Simulation summary

With r²SCAN, we obtain for Sc6Bi2As (P-62m) an avg. Bader vol. (Sc) of 15.2 Å3, an avg. Bader vol. (Bi) of 40.8 Å3 and an avg. Bader vol. (As) of 33.5 Å3.